Simulation summary

compound, case, functional, remark, formation energy (charge 0) [eV], formation energy (charge -2) [eV]
interstitial O in a non-crystalline In-Ga-Zn mixed oxide (In:Ga:Zn = 3:2:1 by moles of metal), "at a site where it rests at charge 0 as a peroxide ion, with O bonded to In at 2.13 Å, In at 2.27 Å, and O bonded to In at 2.23 Å, In at 2.25 Å, In at 2.34 Å, Fermi level at the conduction band minimum, against ½O2", r2SCAN, "a learned potential made the glass; not checked against measurements, and a related check on crystals missed; one site in one model", 0.98, -0.69